Calculated properties

Crystal & Symmetry & Case & Theory & Remark & Result \\
\hline
WMo11 & Immm & neutral molybdenum vacancy (V_Mo) (site 3 of 5), 24-atom supercell, Mo-rich conditions & DFT (PBEsol) & - & defect formation enthalpy ΔH_f 3.25 eV \\
RuSn & Pm-3m & - & DFT (r2SCAN) & - & a 3.207 Å; theoretical density 11.07 g/cm³; average nearest-neighbour interatomic distance 2.777 Å; minimum atomic pair distance r_min 2.777 Å \\
CaV4O10 & Pm & vanadium-site zirconium (Zr_V) (site 1 of 4), 1 of 8 replaced & HSE12s & - & highest spin magnetic moment among all atomic sites 0.792 μ_B \\
AuCu & Pm-3m & (110) facet, d_slab = 6.5 Å & r2SCAN+SOC & doubtful & workfunction 4.98 eV \\
CdZn2Se2Te & P3m1 & - & DFT (r2SCAN) & - & a 4.220 Å; lattice parameter c 10.36 Å \\
Hf2ZrTaSi2 & Fmm2 & (110) facet, d_slab = 6.7 Å & DFT (r2SCAN) & - & workfunction 3.45 eV \\
Rb2Pt3S4 & Fmmm & - & DFT (r2SCAN) & - & E_f -0.87 eV atom⁻¹ \\
Co4Se7S & R3 & - & DFT (r2SCAN) & - & atomic volume 15.9 A^3/atom \\
Cu4Zn8Sn & C2/m & neutral copper-on-zinc antisite (Cu_Zn) (10-fold site), supercell of 26 atoms & r2SCAN+D3(BJ) & - & N(E) within ~0.4 eV of E_F 0.282 states/eV per atom \\
Sn2Ge3SeTe4 & Cm & neutral Te-on-Ge antisite (site 2 of 3), 30-atom cell & r2SCAN+rVV10 & - & average outward displacement of the defect's nearest neighbors 0.214 Å; displacement d_max of the most displaced host atom 0.439 Å \\
Y2ScTe2 & P4/mbm & (100) facet, d_slab = 12.0 Å & BEEF-vdW & - & workfunction 3.69 eV \\
La2FeAlO6 & C2/m & iron-site manganese (Mn_Fe), 1 of 4 replaced & r2SCAN+rVV10 & not the ground state & calculated gap between the highest occupied and lowest unoccupied levels 0.373 eV \\
Cd3Zn3Te4Se2 & Cm & - & DFT (PBEsol) & - & Hill-averaged shear modulus G_H 18.65 GPa; E_VRH 49.52 GPa; ν_H 0.327; longitudinal wave velocity of the polycrystalline aggregate 3.555 km/s; transverse wave speed c_T in a polycrystalline solid 1.801 km/s; elastic Debye temperature θ_D 195.8 K \\
LiCoC4O4 & P-43m & carbon-site boron (B_C), 25% B-doped & DFT (r2SCAN) & - & net magnetic moment of the simulation cell (spin only) 1 μ_B; highest spin magnetic moment among all atomic sites 0.514 μ_B \\
Pd4P & I41/a & (001) facet, d_slab = 5.6 Å & DFT (r2SCAN) & - & workfunction 4.62 eV \\
PtCu4 & I4/mmm & - & DFT (r2SCAN) & - & E_f -0.07 eV atom⁻¹ \\